First-principles data

DFT (r2SCAN) run on NbMnSi in P-62m finished: magnetic moment per atom = 0.00 μ_B/atom
HSE06+D3 run on GeHfTe₄ in #31 finished: formation energy from the elements = -0.53 eV per atom
DFT (r2SCAN) run on La₅NS₄ in #166 finished: r2SCAN plasma frequency = 4.49 eV, ρ(300 K) for 8 nm × 8 nm wire from r2SCAN = 42.9 micro-ohm cm, phonon-limited resistivity at 77 K from the Ziman formula (r2SCAN) = 4.53 micro-ohm cm, temperature coefficient of resistivity (TCR) due to electron-phonon scattering at 300 K = 0.36 % per K, r2SCAN Drude scattering time τ at 300 K = 8.6 fs, maximum-to-minimum directional resistivity ratio from the r²SCAN functional = 1.14
r2SCANh run on P₈Ru in #12 finished: magnetic moment per atom = 0.00 μ_B/atom